Computed values

When ScBiFe2O6 (R3, No. 146) (FM) is calculated with r²SCAN+rVV10 (remark: doubtful: it includes the strain energy of another functional's geometry), the ΔH_f is -2.06 eV/atom.
We ran rSCAN on hexagonal WC and found that its ΔH_f is -0.23 eV/atom. Experiment gives it a formation enthalpy of -38.1 kJ/mol (hexagonal, 298 K, error above 10%).
When MoIrGe2 (P21, No. 4) is calculated with r2SCAN meta-GGA, the ΔH_f is -0.14 eV/atom.
When ordered In0.75Al0.25As (R3m, No. 160) is calculated with WC, the ΔH_f is -0.25 eV/atom.
When LiCSe2 (P21/c) is calculated with GGA-PBEsol, the ΔH_f is -0.08 eV/atom.
When spinel CdY2Se4 is calculated with WC (remark: doubtful: it includes the strain energy of another functional's geometry), the ΔH_f is -1.56 eV/atom.
When ScInAlN3 (P3m1, No. 156) is calculated with MACE-MPA-0+D3(BJ) (machine-learned potential), the ΔH_f is -1.06 eV/atom.
When ordered Sn0.5Si0.5O2 (F-43m, No. 216) is calculated with r2SCAN meta-GGA, the ΔH_f is -2.14 eV/atom.
We ran GGA-PBE on TaNbO5 (Pm, No. 6) and found that its ΔH_f is -2.76 eV/atom.
We ran DFT-LDA on ordered ScSbSe1.5Te1.5 (Cm, No. 8) and found that its ΔH_f is -0.72 eV/atom.
When Ba2LaTaO6 (R-3) is calculated with MACE-MPA-0 (machine-learned potential), the ΔH_f is -3.25 eV/atom.
We ran GGA-PBE on Pt4GeSi (P-6m2) and found that its ΔH_f is -0.32 eV/atom.